CoFe2Ni2 in No. 8 / MACE-MPA-0 (machine-learned potential) / bulk elastic modulus: 170 GPa